Computed values

An interstitial Ti atom (Tiᵢ) in cubic zinc telluride was studied in DD-RSH-CAM (remark: a lower state may be missing; this method missed its lab check on levels), where its PL FWHM (300 K, electron capture, initial charge +2) equals 0.22 eV. Cu on Cd's site in wurtzite CdS (P63mc) was studied in HSE06 hybrid DFT (remark: a charge may not be stable; a lower state may be missing; this method missed its lab check on levels), where its PL FWHM (300 K, electron capture, initial charge 0) equals 0.29 eV. Within HSE06 hybrid DFT, a W dopant on a Zr site (W_Zr) in ordered Hf₀.₅Zr₀.₅O₂ (P2₁) (an ordered alloy) is found to have an emission FWHM at room temperature for hole capture in charge state +1 of 0.67 eV. A Ni dopant on a Ga site (Ni_Ga) in α-gallia was studied in HSE06 hybrid DFT (remark: this method missed its lab check on levels), where its PL FWHM (300 K, electron capture, initial charge 0) equals 0.75 eV. Within DD-RSH-CAM, an interstitial Ti atom (Tiᵢ) in alpha-aluminium oxide (R-3c) (remark: a lower state may be missing; the guest may have taken a host atom's site; this method missed its lab check on levels) is found to have a PL FWHM (300 K, electron capture, initial charge +4) of 0.91 eV. A Hf dopant on a C site (Hf_C) in 3C-carborundum was studied in DD-RSH-CAM (remark: a charge may not be stable), where its emission FWHM at room temperature for hole capture in charge state +1 equals 0.39 eV. Within DD-RSH-CAM, a Cu dopant on an Al site (Cu_Al) in zinc-blende aluminium arsenide (remark: this method missed its lab check on levels) is found to have a PL FWHM (300 K, electron capture, initial charge -1) of 0.24 eV. Within DD-RSH-CAM, an interstitial P atom (Pᵢ) in carbon (C) (Fd-3m) (remark: a lower state may be missing; this method missed its lab check on levels) is found to have a PL FWHM (300 K, electron capture, initial charge +1) of 0.35 eV. Within HSE06 hybrid DFT, K on Mg's site in MgO (Fm-3m) (remark: not checked against measurements) is found to have a PL FWHM (300 K, electron capture, initial charge 0) of 0.67 eV. Within HSE06 hybrid DFT, a Si dopant on a S site (Si_S) in 3R-molybdenum(IV) sulfide (R3m) (on the 3a site with 3 Mo neighbours at a mean 2.40 Å) (remark: a lower state may be missing) is found to have a PL FWHM (300 K, electron capture, initial charge 0) of 0.21 eV. Within DD-RSH-CAM, a substitutional H atom (H_Ge) in diamond-cubic germanium (remark: an unsure finite-size correction; may be too deep; a charge may not be stable; this method missed its lab check on levels) is found to have an emission FWHM at room temperature for hole capture in charge state -2 of 0.17 eV. An interstitial P atom (Pᵢ) in β-trisilicon tetranitride was studied in HSE06 hybrid DFT (remark: a lower state may be missing; this method missed its lab check on levels), where its emission FWHM at room temperature for hole capture in charge state -1 equals 0.62 eV.